{"compound": "non-crystalline Ga-Zn oxide of metal composition Ga:Zn = 1:5", "system": "O atom (bonded to 4 Zn at 1.95 to 2.07 Å), sample 6, generated by quenching, no defect introduced", "method": "LAK on r²SCAN geometries", "remark": "such values missed their lab check; a learned potential made the glass", "¹⁷O C_Q [MHz]": -1.66}
{"compound": "monoclinic HfO2", "system": "complex formed by sulfur incorporated on the oxygen sublattice and magnesium incorporated on the hafnium sublattice, defect charge +2, O site with CN = 3, host d(O–Hf) = 2.04–2.14 Å", "method": "r2SCAN", "remark": "such values missed their lab check", "initial-state ΔBE(O 1s) vs. defect-free crystal (single atom at r = 5.1 Å from defect center) [eV]": 0.58, "initial-state ΔBE(O 1s) vs. defect-free crystal (single atom at r = 5.5 Å from defect center) [eV]": 0.76}
{"compound": "N_i point defect near the SiO2-on-Si3N4 interface", "system": "host a-SiO2, depth from interface 1: 1.2 Å, bonded neighbors: 1 N at q = +3, 3 Si at q = -3", "method": "TASK", "remark": "one site in one model; a metastable level in HSE06; includes a wider rearrangement of the stack; the defect moves or rebonds away from this site; its depth differs with its charge; the same calculation in HSE06 missed its lab check", "ε(-1/-2) − E_VBM, a-Si3N4 [eV]": 3.12}
{"compound": "bare cubic TaN(100), distorted", "system": "reaction MoO2Cl2 → MoO2Cl* + Cl* (dissociative adsorption), 1.54 nm² supercell", "method": "r²SCAN+rVV10", "remark": "not checked against measurements; its electronic state is in doubt; the ideal slab's distortion is peculiar to this cell", "reaction energy at the most stable site found, from separated reactants to product [eV]": -5.79}
{"compound": "α-cristobalite SiO2(101) surface with 4.9 NH2/nm²", "system": "band of the Si-N stretch of NH bonded to Hf and Si (mixed with the motion of the slab's own bonds; one mode per cell) at the reacting site after the step N-H* + HfCl4 → N-HfCl3* + HCl, 1.6 nm² surface cell", "method": "rev-vdW-DF2", "remark": "not checked against measurements; one of several forms of this termination; the product may have lower forms", "IIR per cell (E ⊥ surface) [km/mol]": 190}
{"compound": "diffusion of the pair of substitutional W and a vacancy on Ni sites along the Σ5 (310)[001] symmetric tilt grain boundary in CsCl-type NiAl", "method": "PBEsol", "remark": "not checked against measurements", "energy change on moving the defect from bulk NiAl to the boundary (negative if energetically favourable) [eV]": -1.20}
{"compound": "gaseous YCl3(PMe3)⁺", "system": "doublet, cation of: trichloro(trimethylphosphine)yttrium", "method": "ωB97X-D3(BJ)", "r(Y-Cl) (center to ligand) [Å]": 2.426, "yttrium–phosphorus distance [Å]": 3.232, "θ_min(Cl–Y–Cl) [deg]": 108, "widest angle at yttrium between two Y–Cl bonds [deg]": 109, "minimum bond angle θ(Cl–Y–P) [deg]": 69, "∠(Cl–Y–P)_max [deg]": 70}
{"compound": "amorphous In-Zn oxide (In:Zn = 1:3)", "system": "Zn atom (bonded to 4 O at 1.98 to 2.04 Å), defect-free, quenched sample 5", "method": "LAK on r²SCAN geometries", "remark": "such values missed their lab check; a learned potential made the glass; the sign means little, as η is near 1", "zinc-67 quadrupolar coupling C_Q [MHz]": -15.5}
{"compound": "amorphous In-Ga-Zn-O (In:Ga:Zn = 1:3:2)", "system": "Ga atom (bonded to 4 O; 3.61 Å from the defect) at an O vacancy holding one H (charge -1; as H on metal; the missing O was bonded to 2 Ga and 2 Zn; nearest metals Ga at 1.8 Å, Zn at 2.2 Å, Ga at 2.4 Å, Zn at 3.3 Å and Ga at 3.6 Å)", "method": "r2SCAN", "remark": "not checked against measurements; a learned potential made the glass; metals trap two of the electrons, and in HSE06 such forms are almost never as stable as charge +1; without the cell's charged background, about 0.2 eV higher per unit of positive charge; with the core hole its sign may differ", "initial-state contribution to the Ga 1s binding energy shift from the average over Ga atoms in the defect-free film [eV]": 0.11, "initial-state contribution to the Ga 1s binding energy shift, referenced to the same atom with no defect present [eV]": 0.20}
{"compound": "the reaction H2O2* → OOH* + H* on Ir(111) precovered with 1.9 (EtCp) per nm²", "system": "1.61 nm² cell", "method": "harmonic transition-state theory on rev-vdW-DF2", "remark": "this method missed its lab check on clean surfaces' barriers", "log10 of the forward rate constant in s⁻¹ at 200 °C": 10.2, "log10 of the forward rate constant in s⁻¹ at 300 °C": 10.6, "log10 of the forward rate constant in s⁻¹ at 400 °C": 10.9}
{"compound": "diamond-structure Si (Fd-3m) in which Be replaces 0.781% of the atoms (N_Be = 3.9×10²⁰ cm⁻³)", "system": "neutral dopants arranged periodically, cell fixed to the undoped r2SCAN cell", "method": "r2SCAN", "remark": "the same calculation in HSE06 missed its lab check", "SOC-induced change in optical effective mass (undoped host, rigid bands, same hole concentration) [%]": 2}
{"compound": "solid Si3O2Cl8 (SMILES Cl[Si](Cl)(Cl)O[Si](Cl)(Cl)O[Si](Cl)(Cl)Cl)", "system": "crystal of discrete molecules packed in Pnma, primitive cell of 4 f.u.", "method": "r²SCAN-D4//rev-vdW-DF2", "remark": "the same calculation in rev-vdW-DF2 missed its lab check on differences between like compounds; melting and decomposition are ignored", "decadic logarithm of the saturation pressure p_sat in Pa at 0 °C": 0.9}
{"compound": "Al2O3 (amorphous, 7.2 surface OH per nm²)", "system": "N atom (in a molecule with no bond to the surface; bonded to 3 Si) of intact adsorbed trisilylamine, adsorption density 0.90 nm⁻²", "method": "r²SCAN on r²SCAN+rVV10 geometries", "remark": "one small patch, and a learned potential made the glass; the surface is metastable, as it has a lower form", "ground-state partial charge on N from Bader analysis [e]": -2.30, "final-state Bader charge of N, including the core-hole charge [e]": -1.72, "Bader electrons gained by the adsorbate upon core-hole creation (overestimates the charge transfer)": 0.09}
{"compound": "amorphous In-Ga-Zn-O (In:Ga:Zn = 1:3:6)", "system": "O atom (bonded to 2 Ga and 1 Zn; 2.84 Å from the defect) at an O vacancy holding one H (charge -1; as H on metal; the missing O was bonded to 1 Ga and 3 Zn; nearest metals Ga at 1.8 Å, Zn at 2.0 Å, Zn at 2.0 Å, Zn at 2.6 Å and In at 3.3 Å)", "method": "LAK on r²SCAN geometries", "remark": "such values missed their lab check; a learned potential made the glass; it may ionize in a larger cell; metals trap two of the electrons, and in HSE06 such forms are almost never as stable as charge +1", "¹⁷O C_Q [MHz]": 3.99}
{"compound": "(CH3)3CN-precovered Mo(110) (2.9 (CH3)3CN per nm²) with adsorbed OH", "system": "supercell area of 1.75 nm²", "method": "RPBE//rev-vdW-DF2", "remark": "the same calculation in rev-vdW-DF2 missed its lab check on clean surfaces; the clean surface's cell may differ in width", "change in adsorbate binding energy from the clean surface (positive = weakened, negative = strengthened) [eV]": 0.23}
{"compound": "β-Si3N4", "system": "complex formed by a silicon antisite on the nitrogen site and boron incorporated on the silicon sublattice, 3-fold Si-coordinated N site, mean distance 1.73 Å, total magnetic moment 1 μB for q = +1 and 0 μB for q = 0", "method": "HSE06", "remark": "the same atoms are lower as another defect", "(+1/0) CTL above the VBM [eV]": 1.68, "donor ionization energy (+1/0) [eV]": 4.09}
{"compound": "adsorbate-free Ta(110)", "system": "surface Ta atom (bonded to 10 Ta, and to Ti of the adsorbate; 0.3 Å below the adsorbate-free surface's top heavy atom) beside the adsorbed product of the step TiCl3* → TiCl2* + Cl* (earlier: TiCl4 dissociates at its bond to Cl), adsorption density 0.81 nm⁻²", "method": "PBEsol ΔSCF on r²SCAN+rVV10 geometries", "remark": "its lab check passed, but had no case like this; may be in another magnetic state; the product may have lower forms", "EB(Ta 4f7/2) (EF = 0, calibrated to one experimental line) [eV]": 21.34, "ΔEB(Ta 4f7/2) relative to the substrate line [eV]": -0.22}
{"compound": "gas-phase dissociative ionization e⁻ + MnCp(CO)(NH3) → MnCp(NH3)⁺ + CO + 2 e⁻", "method": "PBE0-D3(BJ)//ωB97X-D3(BJ)", "remark": "not checked against measurements; a ground state's spin is unsure", "Eth (thermochemical, 0 K) [eV]": 5.73}
{"compound": "Zn2SnO4 (P4122) with 6.25% Hf substitution for Zn (1.5×10²¹ cm⁻³)", "system": "ordered array of neutral impurities, 6 nearest-neighbor O, pure host's r2SCAN lattice, local symmetry 2, spin-orbit coupling neglected", "method": "LAK on r²SCAN geometries", "remark": "the same calculation in HSE06 missed its lab check; another form is close in energy, and other methods may prefer it", "calculated ΔEg on doping (host-like band edges) [eV]": 0.010}
{"compound": "bare GaAs(110)", "system": "reaction SbH3(g) → SbH2* + H* (dissociative adsorption; SbH2 goes to the Ga atom and H to the As atom) at two bonded surface atoms (bare Ga and bare As), 1.35 nm² supercell", "method": "r²SCAN+rVV10", "length of the newly formed Sb-Ga bond in the product [Å]": 2.64, "length of the newly formed H-As bond in the product [Å]": 1.55}
{"compound": "O vacancy with 2 N in place of 2 O beside it near the interface of orthorhombic Hf0.5Zr0.5O2(100) on amorphous SiO2", "system": "in o-Hf0.5Zr0.5O2, 0.3 Å away from interface 1", "method": "r2SCAN", "remark": "one site in one model; shallow levels aren't counted; the defect moves or rebonds away from this site; includes a wider rearrangement of the stack; a more oxidized form may be more stable", "stable charge q for EF at the VBM of orthorhombic Hf0.5Zr0.5O2 [e]": 6, "equilibrium defect charge state for EF at the orthorhombic Hf0.5Zr0.5O2 CBM [e]": -2}
{"compound": "amorphous In-Ga-Zn oxide (In:Ga:Zn = 2:1:2)", "system": "Ga atom (bonded to 5 O at 1.83 to 2.16 Å), defect-free, quenched sample 7", "method": "r²SCAN with semicore states", "remark": "such values missed their lab check; a learned potential made the glass", "C_Q(⁷¹Ga) [MHz]": 22.5}
{"compound": "AlN", "system": "complex formed by an aluminum-site vacancy and magnesium incorporated on the aluminum sublattice, charge 0, spin 1, about Cs symmetry, nucleus: Al with 4 N at 1.83 to 1.89 Å, 1.89 Å from the atom with the most spin, mean of 2 alike", "method": "HSE06", "remark": "the ground state is unsure; may be spin-contaminated", "quadrupole coupling constant CQ(²⁷Al) [MHz]": 4.75, "η": 0.80, "Voronoi atomic spin population ρ [electrons]": 0.000, "PAW-sphere s spin population of the atom [electrons]": -0.003, "site-projected net spin of p character (PAW sphere) [electrons]": -0.005, "d-orbital spin population in the atom's PAW sphere [electrons]": 0.004}
{"compound": "amorphous In-Ga oxide (In:Ga = 2:1)", "system": "O atom (bonded to 3 In and 1 Ga; 2.61 Å from the defect) at interstitial H (charge +1; as a hydroxyl; nearest metals In at 2.5 Å, In at 2.6 Å, In at 2.7 Å, In at 2.7 Å and Ga at 3.2 Å)", "method": "HSE06 on r²SCAN geometries", "remark": "such values missed their lab check; a learned potential made the glass; the sign means little, as η is near 1", "¹⁷O C_Q [MHz]": 1.76}